First-principles data

| compound | symmetry | method | result |
|---|---|---|---|
| Li<sub>4</sub>CrAsO<sub>6</sub> | C2 | r2SCAN+U | 2p orbital population per O atom (occupied states) 5.1; occupied O 2p band center relative to the valence band maximum -3.24 eV |
| Pd<sub>3</sub>Te<sub>2</sub> | Ibam | DFT-r2SCAN | minimum palladium–tellurium bond distance d<sub>min</sub> 2.65 Å |